Relaxed structures from a DFT study of interstitial H in amorphous In-Sn oxide (In:Sn = 9:1)

They can include metastable forms and reference structures, such as a clean host or a free molecule. Learned potentials proposed many of the starting structures, and made any amorphous part.

A periodic cell (HIn54O93Sn6, charge +1), relaxed in r2SCAN:
154
Lattice="12.6427 0 0 0 12.6427 0 0 0 12.6427" pbc="T T T"
O 6.087 9.467 0.029
O 11.798 10.774 0.1
O 3.451 7.621 0.249
O 1.673 12.602 0.21
O 10.686 1.35 0.312
O 12.402 5.103 0.269
O 5.397 4.095 0.439
In 1.324 7.653 0.496
O 9.83 3.961 0.596
Sn 4.048 9.488 0.651
In 6.758 11.36 0.864
In 8.775 1.954 0.979
In 10.583 9.39 0.971
In 1.864 1.995 1.115
Sn 10.56 5.837 1.121
O 8.692 8.642 1.103
O 2.041 9.628 1.129
O 8.524 12.451 1.123
O 5.905 6.788 1.238
O 11.593 7.624 1.21
O 3.933 1.306 1.335
O 4.506 11.342 1.393
In 0.699 11.226 1.525
O 2.677 3.901 1.629
In 7.132 4.974 1.564
O 12.62 2.897 1.798
In 4.619 3.194 2.172
O 8.845 6.006 2.25
O 7.384 2.982 2.257
O 1.427 6.859 2.348
In 0.893 4.792 2.383
O 10.099 10.286 2.815
O 7.199 10.633 2.836
O 12.128 12.272 2.82
O 4.23 8.944 2.854
O 0.135 9.556 2.907
In 3.524 0.044 2.998
O 9.71 1.473 2.959
O 11.537 5.558 2.973
O 1.765 1.345 3.168
In 11.839 1.6 3.192
In 5.145 7.047 3.174
In 8.929 12.043 3.228
O 5.535 4.949 3.274
In 8.572 8.879 3.285
In 2.177 9.079 3.417
In 12.16 7.607 3.499
O 2.214 11.154 3.785
O 7.244 0.572 3.938
O 4.399 1.992 3.912
O 6.709 8.144 3.988
Sn 8.193 2.328 4.075
In 5.64 10.148 4.098
In 9.627 5.747 4.242
O 10.127 7.698 4.198
O 9.55 3.756 4.449
O 1.462 4.407 4.384
In 11.806 10.89 4.353
In 2.544 2.66 4.707
O 4.592 11.908 4.747
O 1.424 7.613 4.758
O 10.087 11.85 5.021
O 11.963 2.24 5.151
In 5.683 1.028 5.337
O 4.432 6.815 5.268
O 6.78 2.973 5.382
In 5.842 4.853 5.394
In 2.465 5.877 5.439
O 11.952 9.064 5.407
O 7.78 5.981 5.53
O 8.539 9.542 5.475
O 9.026 1.686 5.92
O 3.753 4.216 5.892
In 2.588 11.617 5.911
O 2.276 1.149 6.09
In 7.309 8.035 6.106
O 5.693 9.579 6.13
Sn 10.431 3.135 6.187
O 10.665 5.244 6.38
O 2.758 9.471 6.379
O 0.437 11.638 6.39
In 10.231 9.004 6.547
In 0.284 1.189 6.698
In 0.94 8.519 6.686
In 9.119 12.418 6.774
O 6.947 12.603 6.843
In 4.327 8.141 7.089
O 5.096 2.008 7.193
O 1.275 6.38 7.184
In 8.667 5.477 7.4
O 11.06 0.559 7.558
O 6.33 4.689 7.563
In 5.726 11.058 7.609
In 7.255 2.236 7.69
O 11.854 3.118 7.692
O 9.146 7.598 7.675
O 9.048 3.474 7.799
In 12.291 5.204 7.809
O 3.764 11.874 7.765
In 4.321 3.966 7.906
O 6.296 7.55 7.854
O 9.798 10.735 7.932
O 12.025 9.264 7.955
O 4 6.235 8.302
In 11.92 11.435 8.275
H 1.549 1.853 8.733
O 0.916 1.096 8.778
In 4.008 1.063 8.835
O 2.857 2.855 8.822
O 4.54 9.477 8.761
O 8.686 1.002 8.88
O 1.788 8.487 9.029
In 10.625 1.92 9.181
Sn 6.072 6.076 9.2
O 11.522 6.735 9.167
O 6.817 10.969 9.422
O 8.15 5.669 9.5
In 2.294 6.505 9.481
In 2.835 10.478 9.487
O 5.993 1.619 9.564
O 0.884 4.872 9.599
In 8.865 10.233 9.718
In 9.53 7.323 9.846
Sn 12.519 8.804 9.847
O 0.675 10.796 9.843
O 5.239 4.457 10.054
O 11.471 0.213 10.319
O 2.96 12.493 10.288
In 7.393 0.328 10.434
O 10.778 3.57 10.545
O 10.625 9.129 10.466
In 5.748 9.369 10.484
O 7.901 8.55 10.559
In 0.907 0.301 10.806
In 2.391 3.544 10.753
O 5.574 7.219 10.816
In 12.092 5.666 10.923
In 8.89 4.381 11.243
O 0.57 7.529 11.242
O 8.745 11.571 11.243
O 2.834 5.497 11.274
O 3.813 2.132 11.411
In 5.755 2.863 11.351
O 3.893 10.224 11.377
O 0.934 2.355 11.718
O 7.849 2.477 11.66
O 10.154 6.231 11.664
O 6.033 0.025 12.02
In 10.461 12.211 12.095
In 3.936 0.04 12.214
O 7.523 5.592 12.22
In 4.603 5.955 12.287
In 11.698 3.051 12.502
In 7.367 7.677 12.514

A periodic cell (HIn54O93Sn6, charge +1), relaxed in HSE06:
154
Lattice="12.6427 0 0 0 12.6427 0 0 0 12.6427" pbc="T T T"
O 6.069 9.459 0.035
O 11.748 10.724 0.097
O 10.62 1.327 0.226
O 1.647 12.591 0.193
O 12.371 5.043 0.257
O 3.458 7.625 0.272
O 5.371 4.103 0.436
In 1.355 7.657 0.501
O 9.819 3.932 0.575
Sn 4.045 9.492 0.662
In 10.524 9.318 0.893
In 6.697 11.355 0.883
In 8.753 1.948 0.967
In 1.83 1.954 1.139
Sn 10.54 5.786 1.114
O 8.651 8.595 1.107
O 2.047 9.627 1.148
O 8.405 12.492 1.14
O 5.898 6.785 1.243
O 11.541 7.579 1.188
O 3.902 1.289 1.349
O 4.484 11.34 1.399
In 0.665 11.193 1.456
O 2.635 3.862 1.597
In 7.115 4.97 1.565
O 12.585 2.826 1.806
In 4.567 3.205 2.153
O 7.417 3.002 2.257
O 8.845 5.956 2.251
O 1.382 6.788 2.304
In 0.866 4.732 2.366
O 10.025 10.3 2.706
O 12.171 12.244 2.803
O 9.716 1.469 2.944
O 11.531 5.498 2.941
O 4.211 8.952 2.872
O 0.131 9.514 2.852
O 7.171 10.626 2.85
In 3.508 0.06 3.039
O 1.771 1.352 3.194
In 11.834 1.552 3.243
In 5.145 7.064 3.179
In 8.841 12.068 3.193
O 5.505 4.967 3.264
In 8.566 8.86 3.281
In 12.2 7.537 3.395
In 2.17 9.148 3.463
O 7.239 0.62 3.943
O 4.393 2.029 3.906
O 2.25 11.168 3.885
O 6.7 8.159 3.994
Sn 8.218 2.352 4.066
O 10.197 7.694 4.087
In 5.62 10.158 4.113
In 11.593 10.762 4.143
In 9.644 5.758 4.236
O 1.499 4.424 4.359
O 9.574 3.765 4.46
In 2.549 2.679 4.725
O 1.389 7.643 4.719
O 4.628 11.948 4.745
O 10.036 11.851 4.947
O 11.967 2.201 5.19
In 5.699 1.073 5.329
O 6.8 3.001 5.345
O 4.404 6.847 5.256
In 5.843 4.857 5.369
In 2.459 5.905 5.428
O 11.924 9.182 5.442
O 7.803 6.008 5.508
O 8.6 9.466 5.458
O 9.048 1.687 5.912
O 3.757 4.247 5.904
In 2.62 11.64 5.984
O 2.287 1.188 6.101
In 7.309 8.036 6.104
O 5.715 9.608 6.14
Sn 10.434 3.14 6.193
O 10.655 5.248 6.39
O 2.761 9.453 6.4
In 10.249 9.012 6.62
In 0.92 8.56 6.654
O 0.614 11.679 6.712
In 9.175 12.418 6.745
In 0.314 1.179 6.755
O 7.005 12.614 6.851
O 1.244 6.408 7.144
In 4.335 8.167 7.099
O 5.169 2.037 7.201
In 8.644 5.472 7.385
O 6.321 4.795 7.511
O 11.071 0.546 7.569
In 5.768 11.079 7.62
In 7.302 2.163 7.703
O 11.822 3.15 7.701
O 9.16 7.587 7.694
O 9.008 3.475 7.764
In 12.28 5.23 7.81
O 3.85 11.925 7.757
In 4.37 3.982 7.893
O 6.302 7.606 7.864
O 9.807 10.743 7.95
O 12.043 9.242 7.987
O 4.011 6.27 8.298
In 11.94 11.428 8.35
In 4.047 1.08 8.842
O 0.903 1.26 8.84
H 1.576 1.973 8.767
O 2.929 2.879 8.845
O 4.53 9.511 8.774
O 8.715 1.02 8.939
O 1.793 8.455 9.092
In 10.653 1.917 9.177
Sn 6.079 6.109 9.178
O 11.527 6.723 9.191
O 6.834 10.954 9.431
O 8.142 5.673 9.49
In 2.311 6.484 9.463
In 2.821 10.447 9.538
O 6.01 1.595 9.577
O 0.893 4.887 9.597
In 8.86 10.219 9.725
In 9.53 7.305 9.851
Sn 12.528 8.774 9.868
O 0.69 10.749 9.913
O 5.286 4.46 9.995
O 11.535 0.183 10.277
O 2.975 12.486 10.278
In 7.407 0.33 10.47
O 10.765 3.539 10.55
O 10.625 9.111 10.459
In 5.739 9.379 10.49
O 7.908 8.544 10.571
In 0.955 0.34 10.784
In 2.403 3.54 10.77
O 5.582 7.221 10.813
In 12.096 5.654 10.935
In 8.885 4.37 11.242
O 2.875 5.487 11.248
O 8.781 11.575 11.233
In 5.754 2.901 11.322
O 0.527 7.524 11.296
O 3.835 2.135 11.411
O 3.882 10.195 11.392
O 0.946 2.359 11.736
O 7.812 2.49 11.666
O 10.147 6.198 11.654
In 10.518 12.192 12.017
O 6.007 12.6 11.99
In 3.937 0.063 12.217
O 7.522 5.58 12.229
In 4.606 5.975 12.292
In 11.681 3.015 12.503
In 7.34 7.66 12.5

A periodic cell (HIn54O93Sn6, charge -1), relaxed in r2SCAN:
154
Lattice="12.6427 0 0 0 12.6427 0 0 0 12.6427" pbc="T T T"
O 11.925 10.582 0.018
O 12.351 5.145 0.122
O 6.093 9.487 0.111
O 1.694 0.001 0.15
O 3.59 7.624 0.186
In 1.503 7.379 0.293
O 5.44 4.093 0.516
O 10.822 1.248 0.61
O 9.848 3.927 0.578
Sn 4.011 9.503 0.663
In 6.647 11.423 0.911
In 8.798 1.895 1.006
In 10.556 9.444 1.031
O 1.995 9.503 1.007
In 1.963 2.034 1.07
Sn 10.577 5.813 1.077
O 8.669 8.688 1.144
O 11.525 7.639 1.233
O 8.348 12.482 1.246
O 4.043 1.32 1.277
O 5.91 6.777 1.287
O 4.497 11.35 1.38
In 7.152 4.996 1.628
In 0.867 11.185 1.575
O 0.025 2.93 1.699
O 2.759 3.838 1.943
In 4.771 3.147 2.223
O 1.431 6.754 2.228
O 7.327 2.969 2.293
O 8.871 6.048 2.255
In 0.876 4.732 2.442
O 12.117 12.197 2.731
In 3.612 0.069 2.905
In 11.75 1.539 2.928
O 11.509 5.514 2.943
O 4.172 8.92 2.876
O 10.059 10.295 2.863
O 7.124 10.592 2.881
O 9.623 1.436 3.016
O 1.811 1.306 3.107
O 0.161 9.528 3.071
In 5.069 7.004 3.191
In 8.509 8.853 3.289
In 8.817 12.012 3.306
O 5.627 4.959 3.39
In 12.179 7.538 3.359
O 2.228 11.187 3.474
In 2.183 9.049 3.648
O 4.44 1.957 3.92
O 7.147 0.571 3.989
O 6.661 8.043 4.016
Sn 8.111 2.315 4.11
In 5.595 10.085 4.151
In 9.633 5.81 4.255
O 10.189 7.779 4.269
O 9.423 3.809 4.365
In 11.779 10.92 4.37
O 1.336 4.384 4.495
In 2.552 2.696 4.55
O 4.531 11.885 4.707
O 1.196 7.492 4.762
O 11.918 2.202 4.943
O 9.978 11.727 5.102
O 4.299 6.887 5.293
In 5.615 0.993 5.42
O 8.324 9.542 5.394
O 6.744 2.923 5.533
In 5.899 4.87 5.509
In 2.415 5.872 5.456
O 7.847 5.945 5.706
In 2.512 11.616 5.665
O 3.771 4.213 5.797
O 11.926 9.309 5.843
O 2.646 9.464 5.842
O 9.075 1.711 5.857
Sn 10.462 3.169 5.999
O 0.387 11.787 6.016
O 2.305 1.219 6.059
In 7.207 7.984 6.146
O 10.781 5.253 6.178
O 5.63 9.602 6.183
In 10.024 9.156 6.429
In 0.255 1.291 6.582
In 0.958 8.542 6.815
O 6.955 12.637 6.849
In 9.149 12.52 6.866
In 4.21 8.255 7.136
O 4.846 1.814 7.243
O 1.275 6.42 7.23
O 11.94 3.119 7.519
In 9.056 5.634 7.529
O 11.079 0.635 7.564
O 3.602 11.634 7.582
In 7.231 2.41 7.742
O 9.183 3.554 7.716
O 6.194 4.476 7.695
In 12.343 5.166 7.725
O 6.07 7.378 7.738
O 8.998 7.801 7.679
In 5.767 11.159 7.654
In 4.18 3.819 7.825
O 9.912 10.748 7.924
In 12.091 11.503 8.047
In 3.126 0.955 8.215
O 3.935 5.931 8.422
O 1.004 0.481 8.457
O 2.533 8.469 8.511
O 0.134 9.588 8.514
O 8.731 1.079 8.771
O 2.639 2.929 8.801
O 4.839 9.64 8.794
O 10.946 6.256 8.904
In 10.549 2.186 9.048
Sn 5.964 6.005 9.192
O 8.053 5.729 9.475
In 2.239 6.604 9.463
In 3.003 10.433 9.47
O 6.993 11.128 9.464
O 6.254 1.946 9.561
O 0.819 5.012 9.579
In 9.009 10.403 9.784
In 9.418 7.416 9.886
O 2.924 12.493 10.153
O 12.168 11.543 10.251
In 7.477 0.476 10.419
O 10.675 3.824 10.482
O 5.214 4.626 10.456
O 10.592 9.102 10.503
In 0.96 0.607 10.619
In 5.901 9.495 10.56
Sn 12.527 9.559 10.571
O 11.596 1.369 10.687
In 2.483 3.695 10.729
O 7.954 8.738 10.667
In 11.913 5.757 10.783
O 5.646 7.321 10.762
H 1.612 10.017 10.825
O 0.564 7.63 11.033
O 9.054 11.891 11.183
In 8.826 4.442 11.269
In 5.764 2.83 11.414
O 2.711 5.661 11.394
O 4.023 10.353 11.4
O 3.791 2.204 11.459
O 10.057 6.359 11.702
O 1.091 2.523 11.752
O 7.907 2.483 11.753
O 6.037 0.069 11.943
In 10.902 12.363 11.878
In 3.924 0.076 12.074
In 4.726 5.938 12.193
In 11.687 2.974 12.326
O 7.496 5.635 12.274
In 7.355 7.712 12.568

A periodic cell (HIn54O93Sn6, charge -1), relaxed in HSE06:
154
Lattice="12.6427 0 0 0 12.6427 0 0 0 12.6427" pbc="T T T"
O 11.886 10.59 0.038
O 12.322 5.097 0.113
O 6.091 9.487 0.113
O 3.593 7.637 0.176
O 1.686 12.637 0.166
In 1.514 7.454 0.298
O 5.453 4.098 0.525
O 10.786 1.24 0.58
O 9.847 3.917 0.57
Sn 4.015 9.513 0.653
In 6.638 11.42 0.915
In 8.789 1.9 1.009
O 2.001 9.531 0.987
In 1.935 2.001 1.078
Sn 10.575 5.79 1.076
In 10.555 9.435 1.064
O 11.495 7.625 1.23
O 8.666 8.696 1.18
O 4.03 1.312 1.276
O 5.901 6.776 1.295
O 8.307 12.503 1.266
O 4.501 11.346 1.379
In 7.143 4.993 1.633
In 0.85 11.185 1.584
O 0.013 2.889 1.704
O 2.732 3.844 1.801
In 4.706 3.168 2.192
O 1.398 6.739 2.181
O 7.372 2.988 2.311
O 8.878 6.008 2.251
In 0.879 4.716 2.385
O 12.149 12.214 2.775
In 3.618 0.076 2.906
O 11.523 5.497 2.923
O 4.16 8.925 2.884
O 10.054 10.318 2.87
O 7.119 10.602 2.9
O 9.631 1.434 3.018
In 11.737 1.543 2.964
O 1.857 1.33 3.124
O 0.166 9.532 3.073
In 5.08 7.021 3.205
In 12.198 7.524 3.322
In 8.521 8.87 3.318
In 8.805 12.024 3.307
O 5.607 4.975 3.403
O 2.237 11.2 3.485
In 2.186 9.081 3.683
O 4.459 1.992 3.911
O 7.165 0.589 4.009
O 6.659 8.062 4.023
Sn 8.133 2.321 4.114
In 5.583 10.094 4.147
In 9.651 5.806 4.239
O 10.207 7.76 4.211
O 9.427 3.817 4.392
O 1.415 4.388 4.418
In 11.755 10.91 4.378
In 2.578 2.688 4.585
O 1.199 7.506 4.733
O 4.529 11.906 4.702
O 11.918 2.22 4.966
O 9.959 11.726 5.105
O 4.24 6.942 5.275
In 5.629 1 5.419
In 2.409 5.882 5.431
O 8.353 9.493 5.415
O 6.769 2.909 5.55
In 5.92 4.834 5.503
O 7.842 5.944 5.708
In 2.499 11.636 5.671
O 3.785 4.236 5.802
O 9.102 1.716 5.857
O 11.902 9.303 5.856
O 2.617 9.491 5.857
Sn 10.462 3.183 6.017
O 0.377 11.788 6.025
O 2.278 1.226 6.073
In 7.2 7.971 6.143
O 10.776 5.257 6.193
O 5.631 9.62 6.174
In 10.023 9.163 6.49
In 0.235 1.285 6.592
In 0.946 8.533 6.803
In 9.153 12.533 6.867
O 6.954 12.628 6.851
In 4.204 8.286 7.109
O 4.819 1.802 7.227
O 1.251 6.413 7.189
O 11.927 3.127 7.53
In 9.052 5.639 7.53
O 11.082 0.629 7.582
O 3.596 11.64 7.588
O 9.178 3.564 7.713
O 6.192 4.464 7.691
In 12.326 5.177 7.741
O 6.036 7.364 7.707
O 8.994 7.795 7.698
In 5.764 11.164 7.653
In 7.251 2.428 7.755
In 4.183 3.802 7.811
O 9.906 10.762 7.941
In 12.099 11.508 8.058
In 3.115 0.952 8.222
O 3.947 5.876 8.435
O 1.003 0.483 8.464
O 2.545 8.439 8.502
O 0.145 9.591 8.5
O 8.734 1.091 8.769
O 2.672 2.922 8.832
O 4.84 9.649 8.786
O 10.934 6.245 8.923
In 10.549 2.183 9.058
Sn 5.96 6.003 9.176
In 2.268 6.573 9.443
O 8.043 5.735 9.465
In 3.015 10.423 9.477
O 6.994 11.11 9.458
O 6.275 1.943 9.554
O 0.812 5.045 9.571
In 9.001 10.392 9.792
In 9.406 7.4 9.903
O 2.915 12.481 10.166
O 12.183 11.522 10.26
In 7.466 0.459 10.403
O 10.657 3.803 10.49
O 5.283 4.645 10.48
O 10.593 9.094 10.455
Sn 12.519 9.539 10.54
In 0.96 0.595 10.622
In 5.902 9.476 10.555
O 11.606 1.35 10.679
O 5.637 7.324 10.732
O 7.958 8.734 10.692
In 2.506 3.675 10.757
In 11.916 5.752 10.793
H 1.607 9.988 10.807
O 0.541 7.641 11.07
O 9.056 11.899 11.159
In 8.827 4.447 11.29
O 3.836 2.201 11.448
In 5.789 2.847 11.401
O 2.753 5.643 11.351
O 4.034 10.332 11.39
O 1.098 2.503 11.743
O 10.068 6.348 11.701
O 7.894 2.501 11.764
O 6.036 0.032 11.926
In 10.896 12.355 11.865
In 3.935 0.096 12.068
In 4.74 5.952 12.181
In 11.678 2.954 12.323
O 7.52 5.663 12.295
In 7.36 7.725 12.606

A periodic cell (In54O93Sn6), relaxed in r2SCAN:
153
Lattice="12.6427 0 0 0 12.6427 0 0 0 12.6427" pbc="T T T"
O 6.004 9.482 0.035
O 11.892 10.516 0.023
O 1.661 -0.001 0.145
O 12.415 5.258 0.15
In 1.471 7.286 0.332
O 3.562 7.515 0.365
O 5.467 4.088 0.536
O 10.792 1.267 0.608
O 9.881 3.965 0.589
Sn 3.923 9.458 0.603
In 6.62 11.379 0.873
In 8.772 1.877 1.023
O 1.903 9.47 0.967
In 1.948 2.042 1.056
Sn 10.574 5.842 1.091
O 8.603 8.725 1.133
In 10.497 9.45 1.077
O 4.408 11.339 1.247
O 8.324 12.452 1.233
O 4.036 1.337 1.271
O 5.94 6.779 1.284
O 11.492 7.671 1.3
In 0.9 11.2 1.597
O 0.004 2.935 1.677
In 7.18 5.015 1.658
O 2.741 3.861 1.884
In 4.745 3.172 2.23
O 7.367 2.985 2.306
O 8.888 6.125 2.321
O 1.412 6.766 2.312
In 0.866 4.718 2.445
O 12.072 12.181 2.663
In 3.62 0.064 2.866
In 11.75 1.539 2.919
O 4.152 8.932 2.863
O 10.029 10.254 2.906
O 7.089 10.566 2.85
O 9.626 1.392 3.02
O 11.502 5.503 2.955
O 1.79 1.296 3.084
In 5.04 7.003 3.154
In 8.479 8.802 3.289
O 0.145 9.529 3.257
In 8.785 11.98 3.299
O 5.617 4.959 3.381
In 12.204 7.508 3.374
O 2.236 11.182 3.412
In 2.194 9.035 3.685
O 4.428 1.943 3.906
O 7.146 0.556 3.97
O 6.64 8.011 4.021
Sn 8.13 2.293 4.113
In 5.579 10.061 4.136
In 9.682 5.803 4.297
O 9.443 3.788 4.364
O 10.313 7.791 4.446
In 11.779 10.999 4.375
O 1.332 4.343 4.481
In 2.536 2.652 4.56
O 4.527 11.876 4.667
O 1.171 7.485 4.839
O 11.927 2.157 4.95
O 9.978 11.689 5.105
O 4.247 6.891 5.246
In 5.619 0.973 5.399
In 2.419 5.808 5.446
O 8.353 9.492 5.365
O 6.753 2.886 5.522
In 5.923 4.833 5.491
In 2.523 11.636 5.627
O 7.859 5.912 5.684
O 3.798 4.176 5.766
O 2.673 9.49 5.806
O 9.092 1.666 5.861
O 0.409 11.798 5.936
Sn 10.469 3.13 5.995
O 2.293 1.211 6.076
In 7.228 7.952 6.147
O 10.78 5.204 6.203
O 5.68 9.603 6.162
In 10.044 9.077 6.409
In 0.239 1.242 6.616
O 12.011 9.497 6.619
In 1.082 8.416 6.821
O 6.966 12.627 6.839
In 9.169 12.479 6.889
In 4.268 8.239 7.044
O 4.85 1.753 7.241
O 1.28 6.267 7.221
O 11.925 3.053 7.538
In 9.025 5.574 7.526
O 3.595 11.639 7.541
O 11.107 0.517 7.609
In 5.75 11.165 7.638
In 7.238 2.356 7.742
O 9.188 3.502 7.726
O 6.23 4.419 7.682
O 6.066 7.319 7.717
O 8.975 7.736 7.655
In 4.201 3.735 7.787
In 12.315 5.1 7.763
O 9.863 10.698 7.921
In 12.135 11.336 8.014
In 3.114 0.925 8.237
O 3.979 5.783 8.407
O 2.598 8.273 8.353
O 1.006 0.402 8.461
O 4.781 9.624 8.716
O 8.728 1.034 8.787
O 2.632 2.902 8.798
O 10.955 6.254 8.912
In 10.538 2.145 9.05
O 0.825 9.918 9.023
Sn 5.959 5.939 9.181
In 2.904 10.405 9.331
In 2.3 6.493 9.39
O 8.048 5.683 9.483
O 6.918 11.102 9.467
O 6.25 1.932 9.57
O 0.801 5.006 9.62
In 8.932 10.382 9.752
In 9.383 7.386 9.857
O 2.91 12.443 10.179
O 10.584 9.09 10.288
O 12.095 11.559 10.344
In 7.44 0.439 10.414
O 10.687 3.838 10.494
O 5.236 4.603 10.498
In 5.796 9.426 10.498
In 0.932 0.589 10.608
O 7.913 8.706 10.635
O 11.578 1.379 10.694
In 2.486 3.68 10.726
O 5.611 7.273 10.744
In 11.908 5.796 10.795
Sn 12.411 9.611 10.772
O 0.56 7.783 11.124
O 8.997 11.833 11.196
In 8.834 4.432 11.282
O 3.793 10.064 11.274
In 5.776 2.813 11.435
O 2.707 5.669 11.368
O 3.791 2.206 11.459
O 1.08 2.521 11.742
O 10.08 6.409 11.714
O 7.917 2.471 11.768
O 5.995 0.031 11.924
In 10.819 12.396 11.883
In 3.889 0.103 12.074
In 4.719 5.912 12.21
In 11.681 2.985 12.314
O 7.549 5.643 12.309
In 7.322 7.721 12.534

A periodic cell (HIn54O93Sn6, charge +1), relaxed in r2SCAN:
154
Lattice="12.6427 0 0 0 12.6427 0 0 0 12.6427" pbc="T T T"
O 6.106 9.521 0.017
O 3.502 7.7 0.179
O 11.794 10.859 0.157
O 1.728 12.618 0.207
O 12.412 5.095 0.253
O 5.407 4.153 0.42
In 1.38 7.644 0.435
O 10.753 1.374 0.582
O 9.847 3.969 0.595
Sn 4.055 9.555 0.651
In 6.751 11.437 0.792
In 8.749 2.032 1.026
In 10.634 9.404 0.984
Sn 10.588 5.839 1.121
O 8.726 8.66 1.086
O 2.04 9.623 1.085
O 8.48 12.531 1.143
In 1.88 1.977 1.164
O 11.617 7.619 1.205
O 3.995 1.355 1.261
O 5.924 6.822 1.264
O 4.581 11.392 1.373
O 2.699 3.911 1.578
In 7.129 5.011 1.567
In 0.772 11.242 1.58
O 0.031 2.919 1.83
In 4.65 3.218 2.154
O 8.86 5.995 2.231
O 7.312 3.018 2.318
O 1.501 6.873 2.293
In 0.952 4.808 2.42
O 4.231 8.935 2.843
O 10.083 10.344 2.796
O 7.179 10.664 2.809
In 3.627 0.057 2.912
O 0.132 9.53 2.917
O 12.187 12.303 2.858
O 9.582 1.519 3.024
O 11.562 5.539 2.98
In 11.68 1.604 3.061
O 1.911 1.326 3.198
In 5.156 7.046 3.202
In 8.85 12.066 3.245
O 5.539 4.952 3.332
In 8.56 8.922 3.253
In 2.168 8.954 3.406
In 12.138 7.585 3.506
O 2.26 11.102 3.561
O 4.496 2.02 3.912
O 7.177 0.588 4.008
O 6.708 8.183 4.004
O 10.088 7.714 4.106
In 5.625 10.155 4.084
Sn 8.083 2.354 4.156
In 9.577 5.782 4.236
In 11.748 10.865 4.321
O 1.607 4.386 4.396
O 9.411 3.804 4.51
In 2.659 2.643 4.74
O 1.359 7.451 4.735
O 4.542 11.899 4.716
O 11.894 2.278 5.032
O 10.065 11.914 4.985
O 4.451 6.778 5.292
In 5.623 0.98 5.427
O 11.918 8.999 5.386
In 5.777 4.889 5.488
O 8.586 9.582 5.473
O 6.706 2.928 5.61
In 2.535 5.81 5.571
O 7.76 6.012 5.556
In 2.5 11.47 5.676
O 9.026 1.718 5.983
O 2.209 1.121 6.101
In 7.331 8.102 6.108
O 2.743 9.33 6.082
O 5.7 9.666 6.144
O 0.367 11.601 6.121
Sn 10.466 3.196 6.153
O 3.804 4.128 6.152
O 10.698 5.284 6.339
In 0.171 1.152 6.531
In 0.929 8.453 6.627
In 10.253 9.044 6.605
In 9.145 12.37 6.777
O 6.962 12.634 6.89
In 4.339 8.225 7.087
O 1.29 6.365 7.238
O 4.694 1.597 7.255
In 8.658 5.523 7.421
O 11.05 0.544 7.53
In 7.547 2.223 7.636
O 11.959 3.11 7.631
O 6.352 4.749 7.6
In 5.624 11.164 7.649
O 3.489 11.581 7.603
O 9.171 7.615 7.679
O 9.22 3.553 7.839
In 12.26 5.239 7.816
O 6.338 7.631 7.845
O 12.094 9.325 7.921
O 9.852 10.743 7.958
In 4.709 3.493 8.124
In 2.959 0.87 8.212
In 12.119 11.496 8.208
O 4.018 6.473 8.328
H 1.962 3.416 8.369
O 0.878 0.582 8.555
O 2.705 3.002 8.832
O 4.563 9.541 8.792
O 8.81 0.955 8.875
O 1.792 8.529 8.989
In 10.701 1.947 9.164
Sn 5.984 6.161 9.155
O 11.512 6.765 9.157
O 6.304 2.116 9.36
O 6.816 11.084 9.418
O 8.12 5.718 9.507
In 2.3 6.532 9.461
In 2.798 10.453 9.541
O 0.896 4.878 9.594
Sn 12.503 8.819 9.829
In 8.905 10.347 9.759
In 9.498 7.372 9.853
O 5.115 4.55 10.047
O 0.625 10.761 9.958
O 2.911 12.545 10.184
In 7.369 0.457 10.332
O 11.47 0.438 10.497
O 10.619 9.141 10.462
In 5.789 9.446 10.484
O 10.812 3.601 10.552
O 7.912 8.656 10.563
In 0.893 0.296 10.8
O 5.626 7.274 10.831
In 2.422 3.623 10.919
In 12.085 5.673 10.913
In 8.908 4.428 11.233
O 0.581 7.528 11.199
O 3.888 2.215 11.311
In 5.816 2.96 11.314
O 2.799 5.593 11.329
O 8.742 11.714 11.252
O 3.921 10.354 11.393
O 0.964 2.362 11.729
O 7.885 2.531 11.709
O 10.157 6.255 11.659
O 6.035 0.143 11.914
In 3.94 0.136 12.074
O 7.531 5.623 12.225
In 10.435 12.306 12.202
In 4.628 6.02 12.282
In 11.717 3.037 12.507
In 7.377 7.717 12.504
